DFT results

1. pristine Mo(110), C atom (in CH3; bonded to 3 H, and to 3 Mo of the surface) of the adsorbed product of the step InMe3 → InMe2* + Me*, coverage 0.89 per nm²: r2SCAN ΔSCF on r2SCAN+rVV10 geometries (remark: not checked against measurements; the product may have lower forms) C 1s binding energy shift with respect to C bound to 3 H and one In in gaseous trimethylindium after addition of the adsorbate-free substrate's work function -0.52 eV, initial-state part of the C 1s shift (relative to C bonded to 3 H and In in gaseous InMe3, after adding the adsorbate-free surface's work function) 2.24 eV, final-state (screening) part of the C 1s shift (relative to C bonded to 3 H and In in gaseous InMe3, after adding the adsorbate-free surface's work function) -2.76 eV
2. amorphous SiO2 with 4.1 OH per nm², C atom (in C3H8ClOSi; bonded to 2 H, C and Si) of the adsorbed product of the step O-Si(nPr)Cl2* + H2O → O-Si(nPr)Cl(OH)* + HCl (earlier: Si(nPr)Cl3 binds at O-H and loses Cl as HCl), coverage 0.69 per nm²: r2SCAN ΔSCF on r2SCAN+rVV10 geometries (remark: not checked against measurements; one small patch, and a learned potential made the glass; the surface is metastable, as it has a lower form; the product may have lower forms) core-level C 1s binding-energy shift (relative to C bonded to 2 H, C and Si in gaseous Si(nPr)Cl3) -0.62 eV, initial-state part of the C 1s shift (relative to C bonded to 2 H, C and Si in gaseous Si(nPr)Cl3) -0.22 eV, final-state (screening) part of the C 1s shift (relative to C bonded to 2 H, C and Si in gaseous Si(nPr)Cl3) -0.40 eV
3. clean (0001)-oriented α-Al₂O₃ surface, C atom (in C2H6N; bonded to 3 H and N; one of 2 alike) of the adsorbed product of the step SiMe3(NMe2) → SiMe3* + NMe2*, coverage 0.73 per nm²: HSE06 ΔSCF on r2SCAN+rVV10 geometries (remark: not checked against measurements; the product may have lower forms) C 1s core-level shift relative to C bonded to 3 H and one N in gas-phase SiMe3(NMe2) -1.89 eV
4. Ru(0001) with a quarter monolayer of atomic oxygen adsorbed at hcp hollows in a (2×2) arrangement, C atom (bonded to H and 2 C, and to Ru of the surface; C-C 1.42 to 1.46 Å, C-surface Ru 2.36 Å) of intact adsorbed thiophene, coverage 0.99 per nm²: RPBE ΔSCF on r2SCAN+rVV10 geometries (remark: not checked against measurements; partly dissociated, with a bond stretched by over 18%; a bond of the surface opens) core-level C 1s binding-energy shift (relative to C bonded to H and 2 C in gaseous thiophene, after adding the adsorbate-free surface's work function) -0.89 eV
5. Si(100)-(2×1):H with H–Si–Si–H dimers, C atom (in C4H10AlO; bonded to 3 H and C; one of 2 alike) of the adsorbed product of the step Si-H* + AlMe2(OiPr) → Si-AlMe(OiPr)* + CH4, coverage 0.85 per nm²: PBEsol ΔSCF on r2SCAN+rVV10 geometries (remark: not checked against measurements; the product may have lower forms) ΔE_B(C 1s) vs. C bonded to 3 H and C in AlMe2(OiPr)(g) -1.02 eV
6. amorphous HfO₂ bearing 6.7 OH groups per square nanometer, C atom (in C5HF6O2; bonded to O and 2 C; one of 2 alike) of reacted hexafluoroacetylacetone (enol) (split into C5HF6O2 (on Hf) and H (on O)), coverage 0.84 per nm²: r2SCAN ΔSCF on r2SCAN+rVV10 geometries (remark: not checked against measurements; one small patch, and a learned potential made the glass; other products may be lower; less sure, as electrons probably drifted into a level that the hole pulls down) ΔE_B(C 1s) vs. C bonded to O and 2 C in Hhfac(g) (heavy-neighbor distances 1.23, 1.43 and 1.54 Å) -2.46 eV, final-state (screening) part of the C 1s shift (relative to C bonded to O and 2 C in gaseous Hhfac, 1.23, 1.43 and 1.54 Å from its heavy neighbours) -1.43 eV